We ran transition-state theory on RPBE//r2SCAN+rVV10 on the reaction SbH3(g) → SbH2* + H* (dissociative adsorption) at the two atoms of one dimer (bare Si and bare Si) on clean Si(001)-(2×1) (cell cross-section 2.36 nm² parallel to the surface) (remark: r2SCAN+rVV10 missed its lab check on barriers; a lower path may exist) and found that its log10 of the rate of crossing the barrier in s⁻¹ (from the gas at 1 Torr, per free site, 400 °C) is 1.1, its log10 of the rate of crossing the barrier in s⁻¹ (from the gas at 1 Torr, per free site, 600 °C) is 1.5, its log10 of the rate of crossing the barrier in s⁻¹ (from the gas at 1 Torr, per free site, 800 °C) is 1.7, its log10 of the rate of crossing the barrier in s⁻¹ (from the gas at 1 Torr, per free site, 1000 °C) is 1.9, its log10 of the rate constant of crossing the barrier in s⁻¹ (from the adsorbed state, 400 °C) is 9.4 and its log10 of the rate constant of crossing the barrier in s⁻¹ (from the adsorbed state, 600 °C) is 10.2. When the etch step (*O)2SiF2 + CF4(g) → (*O)SiF3 + *OCF3 (CF4 breaking the Si-O back bond; once the site has reacted with 1 HF) on a-SiO₂ (4.1 OH/nm²) (reacting Si: initial d(Si-F) = 1.57, 1.58 Å, d(Si-O) = 1.60, 1.61 Å, 1.61 Å bond broken, 1.45 nm² supercell) is calculated with transition-state theory on r2SCAN+rVV10 (remark: this method missed its lab check on barriers; one patch of a glass that a learned potential made; one site of one small amorphous model; the surface is metastable, as it has a lower form), the log10 of the rate of crossing the barrier in s⁻¹ (from the gas at 1 Torr, per free site, 25 °C) is -42.4, the log10 of the rate of crossing the barrier in s⁻¹ (from the gas at 1 Torr, per free site, 250 °C) is -23.5, the log10 of the rate of crossing the barrier in s⁻¹ (from the gas at 1 Torr, per free site, 600 °C) is -13.2, the log10 of the rate constant of crossing the barrier in s⁻¹ (from the adsorbed state, 25 °C) is -37.2, the log10 of the rate constant of crossing the barrier in s⁻¹ (from the adsorbed state, 250 °C) is -16.2 and the log10 of the rate constant of crossing the barrier in s⁻¹ (from the adsorbed state, 600 °C) is -5.1.